DFT results

r2SCAN predicts that tetragonal MgPd3Zn2 intermetallic [P4/mmm] has an absorption of a small sphere in water (400 to 700 nm) of 26 μm²/μm³ and an absorption of a small sphere in water (700 to 1350 nm) of 4.8 μm²/μm³.
r2SCAN predicts that orthorhombic Cr3Mn intermetallic [Immm] has an absorption of a small sphere in water (400 to 700 nm) of 9.4 μm²/μm³ and an absorption of a small sphere in water (700 to 1350 nm) of 6.5 μm²/μm³.
r2SCAN gives rhombohedral silver titanium sulfide (AgTiS2) [R-3m] an absorption of a small sphere in water (400 to 700 nm) of 16 μm²/μm³ and an absorption of a small sphere in water (700 to 1350 nm) of 11 μm²/μm³.
r2SCAN predicts that Pt2Ag8Au [C2/m] has an absorption of a small sphere in water (400 to 700 nm) of 26 μm²/μm³ and an absorption of a small sphere in water (700 to 1350 nm) of 4.1 μm²/μm³.
r2SCAN predicts that Li4RhH5 [I4/mmm] has an absorption of a small sphere in water (400 to 700 nm) of 30 μm²/μm³ and an absorption of a small sphere in water (700 to 1350 nm) of 22 μm²/μm³.
r2SCAN gives monoclinic ordered AgGa0.5Al1.5 [P2_1/m] an absorption of a small sphere in water (400 to 700 nm) of 8.4 μm²/μm³ and an absorption of a small sphere in water (700 to 1350 nm) of 2.8 μm²/μm³.
r2SCAN gives Hf2In4Ga [P4/mbm] an absorption of a small sphere in water (400 to 700 nm) of 13 μm²/μm³ and an absorption of a small sphere in water (700 to 1350 nm) of 4.5 μm²/μm³.
r2SCAN+rVV10 gives Y8CuTe4Se3 [R-3m] an absorption of a small sphere in water (400 to 700 nm) of 21 μm²/μm³ and an absorption of a small sphere in water (700 to 1350 nm) of 13 μm²/μm³.